DFT results

crystal & symmetry & method & total magnetic moment allowing for noncollinear order [μB per formula unit] \\
\hline
delafossite AgFeO2 & R-3m & r2SCAN+U, by a search for non-collinear orders & 0.00 \\